Calculated properties

Compound  Space group  Case  Functional  Remark  CTL (+2/+1) referenced to the valence band edge, cell volume changed hydrostatically by -1.5% [eV]  CTL (+2/+1) referenced to the valence band edge, cell volume changed hydrostatically by +1.5% [eV]  CTL (+2/+1) referenced to the valence band edge, -2% in-plane biaxial strain on (001) [eV]  CTL (+2/+1) referenced to the valence band edge, +2% in-plane biaxial strain on (001) [eV]  Thermodynamic transition level (+2/+1) relative to the valence band maximum, uniaxial stress along [100] giving -1% strain, energetically preferred orientation [eV]  Thermodynamic transition level (+2/+1) relative to the valence band maximum, uniaxial stress along [100] giving +1% strain, energetically preferred orientation [eV]
4H-carborundum  P6₃mc  Cl_C defect, most stable geometry for each charge state  DFT-HSE06  the spin is unsure; not checked against measurements  2.160  2.134  2.112  1.981  2.076  2.089